[DFT-r2SCAN] KPuSnF₆ (space group P3): nearest neighbours (Sn–F) = 2.23 Å, nearest neighbours (Pu–F) = 2.40 Å, nearest neighbours (K–F) = 2.53 Å
[DFT-r2SCAN] NiPt₃ (space group Pmm2): magnetisation = 0.36 T, spin polarisation at Fermi level = -39 %
[r2SCAN+rVV10] EuICl (space group Pnma): other spins edge below the valence band top = 2.64 eV, other spins edge above the conduction band bottom = 0.41 eV
[r2SCAN+rVV10] Pd₂Te₃Se (space group C2/m): mean Bader charge (Pd) = -0.04 e, mean Bader charge (Te) = 0.11 e, mean Bader charge (Se) = -0.24 e
[DFT-HSE06] MnInAlTe₄ (space group I4̄): theoretical least direct gap = 2.16 eV, theoretical band gap with spin-orbit coupling = 1.79 eV
[r2SCAN+rVV10] Ga₃HfCl₇ (space group Cm): nearest neighbours (Ga–Cl) = 2.41 Å, nearest neighbours (Hf–Cl) = 2.41 Å
[r2SCAN+U] LiTl3V2Cl9 (space group C2/m): distance to the next valence band of its spin = 0.40 eV
[r2SCAN+rVV10] Li₂TlYBr₆ (space group R3): volume = 28.8 Å³ per atom
[DFT-HSE06] KHg₂F₇ (space group Cmmm): theoretical gap of one spin = 4.47 eV
[r2SCAN shifted to the HSE06 gap with spin–orbit coupling] CaSn₄Te₅ (space group I4/mmm): refractive index at 589 nm (across c) = 3.11, refractive index at 589 nm (along c) = 4.99
[r2SCAN+U] NaMgUCl₆ (space group P3̄1c): nearest neighbours (Mg–Cl) = 2.52 Å, nearest neighbours (U–Cl) = 2.78 Å, nearest neighbours (Na–Cl) = 2.87 Å
[r2SCAN+rVV10] NiCo₃Te₈ (space group R3̄m): colour CIELAB (L*) = 75, colour CIELAB (a*) = -2, colour CIELAB (b*) = 6, colour CIELAB (C*) = 6